| Crystal | Space group | System | Theory | Result |
|---|---|---|---|---|
| δ′-NbN | P6$_{3}$/mmc | - | RPBE | DOS near E$_{F}$ (about ±0.2 eV) 0.333 states/eV per atom; ⟨v$_{F}$⟩ 4.111 10⁵ m/s; ΔE relative to the WC-type structure 159.1 meV/atom |
| Hf3Zr2N5 | Immm | -3% uniaxial strain along [010] | rev-vdW-DF2 | DOS near E$_{F}$ (about ±0.2 eV) 0.285 states/eV per atom |